Calculated properties

HSE06 predicts that a regular Si-Si bond with added H and Cl near the interface of SiO2 on Si0.75Ge0.25(001) strained to Si (depth in Si0.75Ge0.25 = 1.6 Å, relative to interface 1) (remark: one site in one model; shallow levels aren't counted) has a stable charge across the gap of Si0.75Ge0.25 of 0.00 e.

HISS gives N on Si's site with added H near the interface of pseudomorphic Si0.75Ge0.25 on Si(001) (7.2 Å into the Si from interface 1) (remark: one site in one model; shallow levels aren't counted) a stable charge across the gap of Si0.75Ge0.25 of 0.00 e.